crystal & method & remark & kinetic barrier to dissociation of surface-bound H2 with the r2SCAN meta-GGA [eV] & energy barrier for dissociating gaseous H2 on the surface (r²SCAN) [eV] & final-state energy for H2 dissociation onto adjacent sites (r2SCAN) [eV] & DFT-r2SCAN transition-state energy for bond cleavage in H2 [eV] \\
\hline
(0001) ilmenite-type ZnTiO3 surface & DFT (r2SCAN) & on (0001), next to O and Zn & 0.80 & 0.699 & -0.04 & 0.70 \\